Calculated properties

transition-state theory on rev-vdW-DF2//r2SCAN+rVV10 (no better than guessing on published processes) predicts that the initial uptake of tricarbonyl(trimethylenemethane)ruthenium after the inhibitor iodoethane (100 Pa; a full layer wherever it stays) on pristine Ru(0001) compared to a-SiO2 with a surface OH density of 4.1 per nm² (10 Pa precursor partial pressure) (remark: this method missed its lab check on sticking probabilities; first steps on ideal surfaces, not a film's selectivity; one patch of a glass that a learned potential made; the reference surface relaxed to a lower form; the slab has a lower form; this approach missed its lab check on selectivity; uptake on Ru(0001) is rough) has a base-10 logarithm of the uptake rate on Ru(0001) relative to SiO2 at 150 °C of -5.0.